First-principles data

[rev-vdW-DF2] BS (P-3m1): atomic volume = 13.8 Å3/atom